Calculated properties

the Sr$_{5}$Ti$_{4}$O$_{13}$ member of the Ruddlesden-Popper homologous series ((001) film at -1% biaxial strain, space group Ccce, the ideal Ruddlesden-Popper cell's axes a ≤ b, single domain at 0 K and fixed strain) was studied in GGA-PBEsol (remark: the same calculation in r2SCAN+rVV10 missed its lab check), where its lowest principal static permittivity equals 61.9, its middle principal static permittivity equals 200 and its highest principal static permittivity equals 215.